{"formula": "MnCaSiCO6", "sg": "R3", "xc": "HLE17", "magnetic moment per atom [μB/atom]": 0.50}
{"formula": "Al2B", "sg": "P-3m1", "case": "at the lattice parameters of Al2C", "xc": "r2SCAN+D3(BJ)", "remark": "without LO-TO splitting", "highest optical phonon frequency at Γ [cm-1]": 665}
{"formula": "GaRu3NbTi", "sg": "Amm2", "xc": "DFT-PBEsol", "DOS near E_F (about ±0.2 eV) [states/eV per atom]": 0.203}
{"formula": "Al2NaS3I", "sg": "Cm", "case": "(001) in-plane biaxial strain of -1.5%", "xc": "DFT-PBEsol", "lowest optical phonon frequency at Γ (imaginary shown as negative) [cm-1]": 36.82, "average high-frequency dielectric constant": 4.120, "mean long-wavelength refractive index": 2.030}